Computed values

| Formula | Symmetry | Method | Result | expt. |
|---|---|---|---|---|
| La3FeAlS7 | P63 | r²SCAN and HSE06 | optical dielectric constant 6.14; ε0 − ε∞ 11.6; refractive index 2.48; birefringence δ 0.003; reflectance R (hν < Eg) 0.181; electronic part of the polarisability (αel) 41.3 Å³ per formula unit | - |
| AgCuAl₂Te₄ | I4̄ | r²SCAN and r²SCAN+rVV10 | optical dielectric constant 8.18; ε0 − ε∞ 1.64; refractive index 2.86; birefringence δ 0.014; reflectance R (hν < Eg) 0.232; electronic part of the polarisability (αel) 38.5 Å³ per formula unit | - |
| Ag₂HgSiS₄ | Pmn2₁ | r²SCAN | optical dielectric constant 6.65; ε0 − ε∞ 6.45; refractive index 2.58; birefringence δ 0.125; reflectance R (hν < Eg) 0.195; electronic part of the polarisability (αel) 27.9 Å³ per formula unit | - |
| monoclinic Li₆PS₅I | - | r²SCAN | optical dielectric constant 3.77; ε0 − ε∞ 3.87; refractive index 1.94; birefringence δ 0.017; reflectance R (hν < Eg) 0.103; electronic part of the polarisability (αel) 30.0 Å³ per formula unit | - |
| arupite (Ni₃(PO₄)₂·8H₂O) | - | r²SCAN+U+rVV10 and HSE06 | optical dielectric constant 2.67; ε0 − ε∞ 2.84; refractive index 1.64; birefringence δ 0.054; reflectance R (hν < Eg) 0.058; electronic part of the polarisability (αel) 24.3 Å³ per formula unit | refractive index 1.632 (arupite, at 589 nm, least principal value) |
| SrLa₃Mn₃CrO₁₂ | R3 | r²SCAN+U and HSE06 | optical dielectric constant 9.24; ε0 − ε∞ 23.1; refractive index 3.04; birefringence δ 0.401; reflectance R (hν < Eg) 0.255; electronic part of the polarisability (αel) 41.1 Å³ per formula unit | - |
| BiInS₃ | Ama2 | HSE | optical dielectric constant 7.73; refractive index 2.78; birefringence δ 0.537; reflectance R (hν < Eg) 0.222; electronic part of the polarisability (αel) 20.8 Å³ per formula unit | - |
| MoTe₄Br | P1̄ | r²SCAN and r²SCAN+rVV10 | optical dielectric constant 10.2; ε0 − ε∞ 8.44; refractive index 3.20; birefringence δ 0.591; reflectance R (hν < Eg) 0.275; electronic part of the polarisability (αel) 33.0 Å³ per formula unit | - |